Computed values

With transition-state theory on RPBE//r2SCAN+rVV10, we obtain for the reaction OH* + phenol → OPh* + H2O (surface group's replacement) on SiO2(101) (α-cristobalite, 4.9 single silanols/nm²) (in-plane supercell area of 1.63 nm²) (remark: not checked against measurements) a log10 of the gas-surface reaction rate per available site (s⁻¹) at a reactant partial pressure of 1 Torr and 100 °C of -22.2, a log10 of the gas-surface reaction rate per available site (s⁻¹) at a reactant partial pressure of 1 Torr and 200 °C of -17.5, a log10 of the gas-surface reaction rate per available site (s⁻¹) at a reactant partial pressure of 1 Torr and 300 °C of -14.4, a log10 of the gas-surface reaction rate per available site (s⁻¹) at a reactant partial pressure of 1 Torr and 400 °C of -12.3, a common logarithm of the rate coefficient in s⁻¹ for reaction from the adsorbed state at T = 100 °C of -11.9 and a common logarithm of the rate coefficient in s⁻¹ for reaction from the adsorbed state at T = 200 °C of -6.8.